Calculated properties

Calculations on Cl_Mo at the (103)[010] symmetric tilt grain boundary in C11b MoSi$_{2}$ (one solute atom per 0.99 nm²) with PBEsol (remark: not checked against measurements) yield an E$_{seg}$ at the most stable segregation site, relative to a substitutional site in bulk MoSi$_{2}$ (negative if bound) of -0.92 eV.
With r2SCAN, we obtain for Mo on the Si site at the tetragonal MoSi$_{2}$(110)‖bcc Ta(110) coincidence interface (substituting on the most compressed Si site, one antisite atom per 1.06 nm², matched at 3:7 surface cells, rotated by 24.7°, Ta strained by 1.4% and -3.1%) (remark: not checked against measurements; an idealized interface, with no sites tried inside the Ta) a segregation energy from substitutional solution in the MoSi$_{2}$ bulk (negative when the solute is bound) of -0.65 eV.
With RPBE, we obtain for P on the Mo site at the tetragonal MoSi$_{2}$(110)/TiN(001) coincidence interface (one solute atom per 1.06 nm², matched at 6:12 surface cells, rotated by 1.7°, TiN strained by 2.7% and -3.8%) (remark: not checked against measurements; an idealized interface, with no sites tried inside the TiN; the solute relaxes over 1 Å off that site) an E$_{seg}$ at the most stable segregation site, relative to a substitutional site in bulk MoSi$_{2}$ (negative if bound) of -3.46 eV.
Calculations on As substituting for Si at the coincidence interface of tetragonal MoSi2(110) with two sheets of graphene (substituting on the most open Si site, one solute atom per 0.71 nm², matched at 4:13 surface cells, rotated by 13.9°, graphene strained by 2.1% and 1.8%) with r²SCAN+rVV10 (remark: not checked against measurements; an idealized interface, with no sites tried inside the graphene) yield a segregation energy from substitutional solution in the MoSi$_{2}$ bulk (negative when the solute is bound) of -0.77 eV.
With r2SCAN, we obtain for P_Mo at the coincidence interface of tetragonal MoSi$_{2}$(110) with elemental Ru(0001) (substituting on the most open Mo site, one solute atom per 1.24 nm², matched at 7:19 surface cells, rotated by 4.2°, Ru strained by 1.6% and 1.3%) (remark: not checked against measurements; an idealized interface, with no sites tried inside the Ru) a segregation energy from substitutional solution in the MoSi$_{2}$ bulk (negative when the solute is bound) of -3.42 eV.